Relaxed structures from a DFT study of Hf(HBr)(NH2)Br3 adsorbed on Hf/N-terminated HfN(100)

They can include metastable forms and reference structures, such as a clean host or a free molecule. Learned potentials proposed many of the starting structures, and made any amorphous part.

A slab (Br4H3Hf41N41), relaxed in rev-vdW-DF2 with the first 40 atoms held:
89
Lattice="10.1277 0 0 0 10.1277 0 0 0 25" pbc="T T F"
N 0.01 0 6
Hf 5.074 0 6
N 3.048 1.013 6
Hf 8.112 1.013 6
Hf 1.023 2.026 6
N 6.087 2.026 6
Hf 4.061 3.038 6
N 9.125 3.038 6
N 2.035 4.051 6
Hf 7.099 4.051 6
Hf 0.01 5.064 6
N 5.074 5.064 6
Hf 3.048 6.077 6
N 8.112 6.077 6
N 1.023 7.089 6
Hf 6.087 7.089 6
N 4.061 8.102 6
Hf 9.125 8.102 6
Hf 2.035 9.115 6
N 7.099 9.115 6
Hf 0.01 0 8.265
N 5.074 0 8.265
Hf 3.048 1.013 8.265
N 8.112 1.013 8.265
N 1.023 2.026 8.265
Hf 6.087 2.026 8.265
N 4.061 3.038 8.265
Hf 9.125 3.038 8.265
Hf 2.035 4.051 8.265
N 7.099 4.051 8.265
N 0.01 5.064 8.265
Hf 5.074 5.064 8.265
N 3.048 6.077 8.265
Hf 8.112 6.077 8.265
Hf 1.023 7.089 8.265
N 6.087 7.089 8.265
Hf 4.061 8.102 8.265
N 9.125 8.102 8.265
N 2.035 9.115 8.265
Hf 7.099 9.115 8.265
Hf 8.115 1.012 10.523
Hf 1.032 2.036 10.51
Hf 4.054 3.069 10.52
Hf 7.086 4.062 10.513
Hf 0.043 5.077 10.523
Hf 6.056 7.081 10.52
Hf 9.14 8.091 10.515
Hf 2.04 9.078 10.522
Hf 5.067 10.115 10.51
N 3.049 1.01 10.569
N 6.079 2.026 10.563
N 9.126 3.048 10.56
N 2.039 4.051 10.57
N 5.073 5.066 10.569
N 8.113 6.077 10.566
N 1.017 7.089 10.556
N 4.059 8.102 10.569
N 7.099 9.107 10.561
N 0.02 10.126 10.559
Hf 3.049 6.077 10.677
Hf 10.125 0.009 12.693
Hf 3.05 1.008 12.697
Hf 6.1 2.021 12.698
Hf 9.123 3.027 12.696
Hf 8.107 6.075 12.697
Hf 7.108 9.126 12.697
N 5.088 0.028 12.778
N 1.016 1.996 12.781
N 4.075 3.001 12.789
Hf 2.025 4.017 12.827
N 7.134 4.037 12.783
Hf 5.105 5.046 12.839
N 10.108 5.056 12.8
N 6.123 7.101 12.79
Hf 4.083 8.125 12.831
N 9.106 8.108 12.809
N 2.022 9.142 12.798
N 8.113 1.014 12.855
N 3.043 6.076 12.897
Hf 1.001 7.101 12.867
Hf 3.055 6.08 15.052
N 1.086 7.059 15.126
Br 1.813 3.767 15.58
Br 5.424 4.894 15.584
H 0.335 6.515 15.564
H 1.075 7.988 15.561
Br 4.153 8.464 15.573
Br 2.884 6.252 18.099
H 2.302 4.946 18.297

A slab (Br4H3Hf41N41), relaxed in rev-vdW-DF2 with the first 40 atoms held:
89
Lattice="10.1277 0 0 0 10.1277 0 0 0 25" pbc="T T F"
N 0.01 0 6
Hf 5.074 0 6
N 3.048 1.013 6
Hf 8.112 1.013 6
Hf 1.023 2.026 6
N 6.087 2.026 6
Hf 4.061 3.038 6
N 9.125 3.038 6
N 2.035 4.051 6
Hf 7.099 4.051 6
Hf 0.01 5.064 6
N 5.074 5.064 6
Hf 3.048 6.077 6
N 8.112 6.077 6
N 1.023 7.089 6
Hf 6.087 7.089 6
N 4.061 8.102 6
Hf 9.125 8.102 6
Hf 2.035 9.115 6
N 7.099 9.115 6
Hf 0.01 0 8.265
N 5.074 0 8.265
Hf 3.048 1.013 8.265
N 8.112 1.013 8.265
N 1.023 2.026 8.265
Hf 6.087 2.026 8.265
N 4.061 3.038 8.265
Hf 9.125 3.038 8.265
Hf 2.035 4.051 8.265
N 7.099 4.051 8.265
N 0.01 5.064 8.265
Hf 5.074 5.064 8.265
N 3.048 6.077 8.265
Hf 8.112 6.077 8.265
Hf 1.023 7.089 8.265
N 6.087 7.089 8.265
Hf 4.061 8.102 8.265
N 9.125 8.102 8.265
N 2.035 9.115 8.265
Hf 7.099 9.115 8.265
Hf 5.076 -0.001 10.523
Hf 8.122 1.024 10.51
Hf 1.015 2.057 10.52
Hf 4.048 3.049 10.513
Hf 7.133 4.064 10.523
Hf 3.018 6.069 10.52
Hf 6.102 7.079 10.515
Hf 9.129 8.066 10.522
Hf 2.029 9.103 10.51
N 3.041 1.014 10.563
N 6.088 2.035 10.56
N 9.128 3.038 10.569
N 2.035 4.054 10.569
N 5.075 5.064 10.566
N 8.107 6.076 10.555
N 1.021 7.089 10.569
N 4.061 8.094 10.56
N 7.11 9.114 10.559
N 0.011 10.126 10.568
Hf 0.01 5.063 10.677
Hf 3.062 1.008 12.699
Hf 6.085 2.015 12.696
Hf 5.068 5.063 12.697
Hf 4.071 8.114 12.697
Hf 7.087 9.123 12.693
Hf 0.011 10.125 12.697
N 8.105 0.982 12.778
N 1.037 1.989 12.789
N 4.096 3.025 12.783
Hf 9.116 3.007 12.831
Hf 2.067 4.034 12.839
N 7.069 4.043 12.8
N 3.084 6.088 12.79
Hf 1.046 7.115 12.827
N 6.068 7.096 12.809
N 9.112 8.13 12.799
N 2.049 9.142 12.781
N 5.075 0.002 12.855
N 0.006 5.067 12.897
Hf 8.09 6.088 12.867
Hf 0.012 5.058 15.052
N 8.173 6.04 15.125
Br 8.9 2.744 15.574
Br 2.387 3.883 15.584
H 7.423 5.493 15.563
H 8.16 6.967 15.565
Br 1.108 7.441 15.58
Br 9.901 5.091 18.099
H 0.471 6.339 18.3
